{"compound": "(11-20) Li2TaNbO6 surface", "space_group": "No. 148", "system": "7.8 Å thick film", "method": "DFT-PBE", "⟨dNN⟩ [angstrom]": 1.909, "film thickness measured between the outermost atomic centers [angstrom]": 7.146, "shortest interatomic distance [angstrom]": 1.778}
{"compound": "(11-20) TiMoC surface", "space_group": "No. 156", "system": "4.5 Å thick film", "method": "DFT-PBE", "⟨dNN⟩ [angstrom]": 2.039, "film thickness measured between the outermost atomic centers [angstrom]": 3.003, "shortest interatomic distance [angstrom]": 2.003}
{"compound": "(10-10) Bi2Se surface", "space_group": "No. 164", "system": "3.6 Å thick film", "method": "DFT-PBEsol", "⟨dNN⟩ [angstrom]": 2.792, "film thickness measured between the outermost atomic centers [angstrom]": 2.915, "shortest interatomic distance [angstrom]": 2.685}
{"compound": "Li2RuSb2", "space_group": "Cmcm", "system": "(010) surface, 7.0 Å film", "method": "DFT-PBEsol", "⟨dNN⟩ [angstrom]": 2.719, "film thickness measured between the outermost atomic centers [angstrom]": 4.820, "shortest interatomic distance [angstrom]": 2.491}
{"compound": "PtAsBr", "space_group": "P3m1", "system": "sheet, 4 layers", "method": "PBE+D3(BJ)", "⟨dNN⟩ [angstrom]": 2.553, "thickness excluding van der Waals radii [angstrom]": 20.73, "average spacing between neighboring layers [angstrom]": 5.890}
{"compound": "(100) ZrTiN surface", "space_group": "No. 31", "system": "4.8 Å thick film", "method": "DFT-PBE", "⟨dNN⟩ [angstrom]": 2.029, "film thickness measured between the outermost atomic centers [angstrom]": 3.110, "shortest interatomic distance [angstrom]": 1.933}
{"compound": "(11-20) Ag2ClBr surface", "space_group": "No. 166", "system": "5.9 Å thick film", "method": "DFT-PBEsol", "⟨dNN⟩ [angstrom]": 2.702, "film thickness measured between the outermost atomic centers [angstrom]": 4.083, "shortest interatomic distance [angstrom]": 2.637}
{"compound": "Ti2SiGe", "space_group": "C2/m", "system": "(100) surface, 4.4 Å film", "method": "DFT-PBE", "⟨dNN⟩ [angstrom]": 2.634, "film thickness measured between the outermost atomic centers [angstrom]": 2.244, "shortest interatomic distance [angstrom]": 2.619}
{"compound": "(10-10) CoAu3Cu2Sn6 surface", "space_group": "No. 164", "system": "3.6 Å thick film", "method": "DFT-PBEsol", "⟨dNN⟩ [angstrom]": 2.624, "film thickness measured between the outermost atomic centers [angstrom]": 2.389, "shortest interatomic distance [angstrom]": 2.525}
{"compound": "vanadium dioxide(R)", "system": "(100) facet, 6.9 Å thick film", "method": "DFT-PBE", "⟨dNN⟩ [angstrom]": 1.840, "film thickness measured between the outermost atomic centers [angstrom]": 6.531, "shortest interatomic distance [angstrom]": 1.785}
{"compound": "(010) Ge2N2O surface", "space_group": "No. 36", "system": "8.8 Å thick film", "method": "DFT-PBE", "⟨dNN⟩ [angstrom]": 1.786, "film thickness measured between the outermost atomic centers [angstrom]": 7.390, "shortest interatomic distance [angstrom]": 1.734}
{"compound": "Ti5Nb", "space_group": "Cm", "system": "(010) surface, 4.3 Å film", "method": "DFT-PBE", "⟨dNN⟩ [angstrom]": 2.672, "film thickness measured between the outermost atomic centers [angstrom]": 2.741, "shortest interatomic distance [angstrom]": 2.430}
{"compound": "(100) Pb5S4Se surface", "space_group": "No. 12", "system": "12.3 Å thick film", "method": "DFT (r2SCAN)", "⟨dNN⟩ [angstrom]": 2.777, "film thickness measured between the outermost atomic centers [angstrom]": 10.91, "shortest interatomic distance [angstrom]": 2.682}
{"compound": "(0001) rhombohedral indium oxide surface", "system": "7.3 Å thick film", "method": "DFT-PBEsol", "⟨dNN⟩ [angstrom]": 2.065, "film thickness measured between the outermost atomic centers [angstrom]": 4.902, "shortest interatomic distance [angstrom]": 1.990}
{"compound": "(11-20) MgZnTe2 surface", "space_group": "No. 160", "system": "8.8 Å thick film", "method": "DFT-PBEsol", "⟨dNN⟩ [angstrom]": 2.638, "film thickness measured between the outermost atomic centers [angstrom]": 7.371, "shortest interatomic distance [angstrom]": 2.580}
{"compound": "(001) S-phase MgCuAl2 surface", "system": "7.1 Å thick film", "method": "DFT-PBE", "⟨dNN⟩ [angstrom]": 2.549, "film thickness measured between the outermost atomic centers [angstrom]": 4.984, "shortest interatomic distance [angstrom]": 2.471}